Simulation summary

(100)-oriented CoNi2Si6 surface (space group C2/m, #12), slab thickness = 5.7 Å by DFT-r2SCAN → surface energy per unit area 1.71 J m⁻²
(010)-oriented Sr3Ir2Ga4 surface (space group C2/m, #12), slab thickness = 6.7 Å by DFT-HSE06 (remark: doubtful: it includes the strain energy of another functional's geometry) → surface energy per unit area 0.89 J m⁻²
(010)-oriented SrPtCuAl5 surface (space group Imm2, #44), slab thickness = 14.6 Å by BEEF-vdW (remark: doubtful: it includes the strain energy of another functional's geometry) → surface energy per unit area 1.23 J m⁻²
MoPt2SiGe2 (space group Pmc21), (110) surface, 9.9 Å film by PET-OMAD-S (machine-learned potential) → surface energy per unit area 1.80 J m⁻²
(100)-oriented Cu3Ge surface (space group I4/mmm, #139), slab thickness = 14.7 Å by DFT (LDA) (remark: doubtful: it includes the strain energy of another functional's geometry) → surface energy per unit area 1.55 J m⁻²
(100)-oriented Mg6RhAg surface (space group I4/mmm, #139), slab thickness = 11.4 Å by rev-vdW-DF2 (remark: doubtful: it includes the strain energy of another functional's geometry) → surface energy per unit area 0.98 J m⁻²
(110)-oriented ZrAgAl surface (space group Cmcm, #63), slab thickness = 9.1 Å by HISS (remark: doubtful: it includes the strain energy of another functional's geometry) → surface energy per unit area 1.89 J m⁻²
(100)-oriented BaGa4 surface (space group I4/mmm, #139), slab thickness = 9.1 Å by DFT-PBEsol → surface energy per unit area 0.81 J m⁻²
(11-20)-oriented Ge3C surface (space group R-3m, #166), slab thickness = 9.1 Å by DFT-HSE06 (remark: doubtful: it includes the strain energy of another functional's geometry) → surface energy per unit area 0.74 J m⁻²
(010)-oriented HgZn2O3 surface (space group Fdd2, #43), slab thickness = 10.2 Å by r2SCAN+SOC (remark: doubtful: it includes the strain energy of another functional's geometry) → surface energy per unit area 0.65 J m⁻²
(010)-oriented ordered Hg0.5Zn0.5S surface (space group Cm, #8), slab thickness = 5.9 Å by DFT-r2SCAN → surface energy per unit area 0.40 J m⁻²
(11-20)-oriented CoPt3 surface (space group R-3m, #166), slab thickness = 8.2 Å by HSE12s (remark: doubtful: it includes the strain energy of another functional's geometry) → surface energy per unit area 2.12 J m⁻²
(110)-oriented FeZn surface (space group P4/mmm, #123), slab thickness = 7.1 Å by MACE-MPA-0 (machine-learned potential) → surface energy per unit area 1.49 J m⁻²
WGe2 (space group I4/mmm), (101) surface, 9.2 Å film by PET-OMAD-S (machine-learned potential) → surface energy per unit area 1.75 J m⁻²
(10-10)-oriented PbSnPo2 surface (space group R-3m, #166), slab thickness = 8.0 Å by HISS (remark: doubtful: it includes the strain energy of another functional's geometry) → surface energy per unit area 0.27 J m⁻²
RhCo2Ni (space group P4mm), (110) surface, 7.2 Å film by DFT-PBEsol → surface energy per unit area 2.65 J m⁻²
Ti6Ru5Ir (space group Immm), (001) surface, 12.9 Å film by HISS (remark: doubtful: it includes the strain energy of another functional's geometry) → surface energy per unit area 3.08 J m⁻²
(100)-oriented MnPd2Ga surface (space group I4/mmm, #139), slab thickness = 5.9 Å by DFT-PBEsol → surface energy per unit area 1.70 J m⁻²
(001)-oriented Nb8Pd surface (space group Fmmm, #69), slab thickness = 13.7 Å by PET-OMAD-S (machine-learned potential) → surface energy per unit area 2.39 J m⁻²
LiO (space group Pnma), (110) surface, 7.9 Å film by DFT-HSE06 → surface energy per unit area 0.79 J m⁻²
(110)-oriented Sr2V2O7 surface (space group C2/m, #12), slab thickness = 17.6 Å by mBEEF (remark: doubtful: it includes the strain energy of another functional's geometry) → surface energy per unit area 0.55 J m⁻²
Sc4S5Se (space group C2/m), (010) surface, 5.5 Å film by DFT-HSE06 → surface energy per unit area 0.83 J m⁻²
(110)-oriented VIr2Zn surface (space group P4/mmm, #123), slab thickness = 3.9 Å by HSEsol (remark: doubtful: it includes the strain energy of another functional's geometry) → surface energy per unit area 2.82 J m⁻²
Fe2Ge (space group P-62m), (10-10) surface, 17.1 Å film by PET-OMat-S (machine-learned potential) → surface energy per unit area 1.61 J m⁻²
(110)-oriented MnRuCoGa surface (space group F-43m, #216), slab thickness = 8.2 Å by DFT-PBEsol → surface energy per unit area 2.35 J m⁻²
YSc2Pd4Zn (space group R-3m), (11-20) surface, 9.1 Å film by HISS (remark: doubtful: it includes the strain energy of another functional's geometry) → surface energy per unit area 1.19 J m⁻²
Rb2MgFeH6 (space group P-3m1), (11-20) surface, 6.0 Å film by LAK (remark: doubtful: it includes the strain energy of another functional's geometry) → surface energy per unit area 0.36 J m⁻²
(110)-oriented HfTi2C2N surface (space group I4mm, #107), slab thickness = 6.6 Å by r2SCAN+SOC → surface energy per unit area 1.55 J m⁻²
(001)-oriented Mg4YAg surface (space group Pmma, #51), slab thickness = 7.6 Å by DFT-PBEsol → surface energy per unit area 1.03 J m⁻²
(100)-oriented ordered Cd0.2Hg0.8Te surface (space group Imm2, #44), slab thickness = 9.2 Å by PET-MAD-S 1.6 (machine-learned potential) (remark: doubtful: the cells may differ in a second way, such as a distortion that only some of them made, so their differences needn't come from the stated change) → surface energy per unit area 0.20 J m⁻²
(11-20)-oriented HfZr2SiC4 surface (space group P3m1, #156), slab thickness = 8.6 Å by DFT-PBEsol → surface energy per unit area 1.57 J m⁻²
(100)-oriented SrCuZnGe2 surface (space group P4/nmm, #129), slab thickness = 8.6 Å by MACE-MPA-0 (machine-learned potential) → surface energy per unit area 0.72 J m⁻²